DFT results

HfZrSnSe6, Pt_Zr center in a sheet, 1-in-4 replacement / r²SCAN / lattice constant a: 6.588 Å / height between the outermost atoms: 3.175 Å / mean distance from the doped site to its 6 nearest neighbours: 2.536 Å / change in area per atom: -0.805 %
VCl2I [Amm2], Pb_V center, 1-in-8 replacement / r²SCAN+D3(BJ) / lattice constant a: 6.307 Å / lattice constant b: 11.78 Å / lattice constant c: 6.489 Å / mean distance from the doped site to its 4 nearest neighbours: 2.828 Å / change in volume per atom: 3.577 %
Cs2WBr6 [Fm-3m] / r²SCAN / lattice constant a: 10.77 Å / density: 4.943 g/cm³ / mean distance to the nearest neighbour: 2.819 Å / shortest distance between two atoms: 2.536 Å; vs experimental value: a = 10.7 Å (cubic)
Tc2P3 [C2/m] / r²SCAN / lattice constant a: 12.34 Å / lattice constant b: 3.109 Å / lattice constant c: 9.012 Å
Zr2Nb2WC5 [Cm] / r²SCAN / lattice constant a: 5.564 Å / lattice constant b: 3.213 Å / lattice constant c: 13.21 Å
La2Ir5Ni5 [Pmmm], Pt substituting for Ir (next to 4 Ir and 4 Ni), 1 in 10 / r²SCAN / lattice constant a: 4.022 Å / lattice constant b: 5.263 Å / lattice constant c: 8.986 Å / mean distance from the doped site to its 8 nearest neighbours: 2.601 Å / change in volume per atom: 0.284 %
MgHgS2 [R-3m], I_S center, 1-in-14 replacement / r²SCAN / lattice constant a: 3.940 Å / lattice constant c: 22.05 Å / mean distance from the doped site to its 4 nearest neighbours: 2.879 Å / change in volume per atom: 2.573 %
Sr2ZrSnO6 [P21/c] / r²SCAN / lattice constant a: 5.760 Å / lattice constant b: 5.783 Å / lattice constant c: 9.976 Å